First-principles data

[ωB97X-D3(BJ)] gaseous Mg(SiH3)Cl⁺, doublet, cation of: chloro(silyl)magnesium: zero-point energy = 0.666 eV, lowest harmonic wavenumber = 38 cm-1, highest harmonic wavenumber = 2309 cm-1
[r2SCAN on HSE06 geometries] θ-Al2O3 in C2/m, vacancy of Al next to a vacancy of O, charge 0, spin 1/2, on the Al site with 4 O at a mean 1.77 Å and the O site with 3 Al at a mean 1.83 Å, about Cs symmetry, nucleus: Al with 4 O at 1.73 to 1.80 Å, 3.21 Å from the atom with the most spin (remark: the sign means little, as η is near 1): quadrupole coupling eQVzz/h of ²⁷Al = -5.10 MHz
[LAK ΔSCF on r2SCAN geometries] InGaZnO4 in the amorphous state, O atom (neighbours Ga at 1.87 Å (which has 4 O), Ga at 1.92 Å (4 O), In at 2.11 Å (5 O); 2.56 Å from the defect) at an O vacancy (charge +2; the missing O was bonded to 2 In and 2 Ga; nearest metals Ga at 2.2 Å, In at 2.3 Å, Ga at 2.3 Å, In at 2.7 Å and Zn at 3.0 Å) (remark: not checked against measurements; a learned potential made the glass; includes a lasting rearrangement of the glass; without the cell's charged background, about 0.2 eV higher per unit of positive charge): core-level O 1s binding-energy shift (relative to its element's mean in the defect-free film) = 0.75 eV
[PBEsol ΔSCF on r2SCAN+rVV10 geometries] (110) surface of molybdenum with a 2×1 superstructure of oxygen in threefold hollows at half-monolayer coverage, surface Mo atom (bonded to 2 O and 10 Mo, and to C of the adsorbate; 1.0 Å below the adsorbate-free surface's top heavy atom; one of 2 alike) beside intact adsorbed CoCp(CO)2, coverage = 0.89/nm2 (remark: its lab check passed, but had no case like this): core-level Mo 3d5/2 binding energy (from the Fermi level, calibrated to one measured line) = 228.18 eV, core-level Mo 3d5/2 binding-energy shift (relative to the substrate's own line) = 0.29 eV
[r2SCAN-D4//PBE0-D3(BJ)] the gas-phase reaction GeH3(NEt2) → GeH2 + HNEt2 (remark: not checked against measurements): activation enthalpy at 298 K (one step) = 192.7 kJ/mol
[scalar-relativistic r2SCAN] Si–Sb pair (neutral atoms, isolated), lowest of the calculated electronic states: highest occupied orbital energy (1.3 Å apart) = -4.40 eV, highest occupied orbital energy (1.4 Å apart) = -4.78 eV, highest occupied orbital energy (1.5 Å apart) = -5.17 eV, highest occupied orbital energy (1.6 Å apart) = -5.55 eV, highest occupied orbital energy (1.8 Å apart) = -6.14 eV, highest occupied orbital energy (2 Å apart) = -6.16 eV
[PBE0-D3(BJ)/SMD//B3LYP-D4] F⁻-induced Si–Si bond scission in the silicon model cluster Si(OH)F2–SiH3 in water, 3 additional explicit water molecules, 1 M etchant, associative mechanism (remark: this method missed its lab check; in ωB97M-V/SMD it lies below a neighboring minimum, so is no barrier from that side): Gibbs energy of the first transition state relative to the separated reactants (Si-F forms, 25 °C) = 18.4 kJ/mol
[rev-vdW-DF2] CH3NCH2 adsorbed on the Si-terminated NiSi2(111) surface (remark: this method missed its lab check on binding energies): harmonic free energy of adsorption at 10 Pa (200 °C) = -0.03 eV, harmonic free energy of adsorption at 10 Pa (300 °C) = 0.24 eV, harmonic free energy of adsorption at 10 Pa (400 °C) = 0.50 eV
[rev-vdW-DF2//r2SCAN+rVV10] pyridine adsorbed on bare β-Si3N4(0001), 0.67 intact molecules per nm² (remark: not checked against measurements; the surface is metastable, as it has a lower form): adsorption energy (negative if bound) = -4.51 eV
[HSE06 hybrid DFT] alpha-quartz SiO2 in P3221, vacancy of O next to a vacancy of Si, net spin 0 μB at charge +2 and 1 μB at charge +1, in a metastable form at charge +2 (remark: a lower electronic state was found; it has rearranged away from the named sites; one charge is never the lowest (negative U); an unsure charge correction; the carrier changes its orbital on the way; one vibration describes it poorly; from an extrapolated curve; such barriers missed their lab check, and real ones can be far lower): classical capture barrier from the configuration-coordinate curves (hole capture at charge +1) = 1.71 eV, Marcus capture barrier (hole capture at charge +1) = 0.54 eV
[PBE0-D3(BJ)/SMD//B3LYP-D4] Si-N bond breaking by HF2⁻(aq) in SiCN modeled as a Si(CH3)2(NH2)-NHSiH3 cluster, 3 additional explicit water molecules, 1 M etchant, associative mechanism (remark: this method missed its lab check; the change with temperature is unreliable; probably overstates the barrier, as another protonated group would leave first; ωB97M-V's Si-N barriers are far below those from measured etch rates): log10 of the Eyring rate per bond in s⁻¹ (80 °C, 1 mol/L of etchant) = 1.5
[r2SCAN+rVV10] atomic F adsorbed on a free sheet of graphene, adsorbate loading of 0.77 per nm²: net Bader charge on the adsorbate = -0.59 e, work function change on adsorption = 0.78 eV, magnitude of the adsorbate's Hirshfeld spin moment = 0.00 μB
[HSE06 ΔSCF on r2SCAN+rVV10 geometries] Si(100)-(2×1) with two H atoms per dimer, one at each end, C atom (in C10H14IrO4; bonded to H and 2 C; one of 2 alike) of the adsorbed product of the step Si-H* + Ir(acac)3 → Si-Ir(acac)2* + Hacac, coverage = 0.85/nm2 (remark: not checked against measurements; the product may have lower forms): core-level C 1s binding-energy shift (relative to C bonded to H and 2 C in gaseous Ir(acac)3) = -0.13 eV
[r2SCAN-D4//ωB97X-D3(BJ)] cleavage of the SiF2–NCO bond in gas-phase SiF2(NCO) (remark: not checked against measurements): bond dissociation energy at 0 K = 3.23 eV
[rev-vdW-DF2] CH2CHCHC adsorbed on Ru(0001) (remark: this method missed its lab check): formation energy (against CH4(g) and H2(g)) = 2.86 eV
[DFT (PBEsol)] pseudomorphic Ru/fcc-Co(110) (remark: the same calculation in r2SCAN+rVV10 missed its lab check on wetting): energy per atom to add monolayer 1 from the unstrained bulk metal (negative if it wets) = 0.57 eV, energy per atom to add monolayer 2 from the unstrained bulk metal = 0.54 eV, energy per atom to add monolayer 3 from the unstrained bulk metal = 0.63 eV, change in surface energy from the first monolayer, against the bulk metal = 1.07 J/m², binding energy per atom of the first monolayer against free atoms (positive if bound) = 7.20 eV, energy per atom to bury the first monolayer under the substrate's top layer = -0.01 eV